Simulation summary

- Zr2TiSnO8 (Pmma, No. 51): HSE06 hybrid DFT theoretical band gap 3.6 eV
- Hf3TiAs4 (P3m1), (11-20) surface, 9.3 Å film: HSE06 hybrid DFT theoretical band gap 0.0 eV
- Mo5Ag (P2/m, No. 10), (100) slab, 5.3 Å film: DFT (PBEsol) theoretical band gap 0.0 eV
- RhPd4Ni4 (I4/mmm, No. 139), (100) slab, 7.9 Å film: r²SCAN+rVV10 theoretical band gap 0.0 eV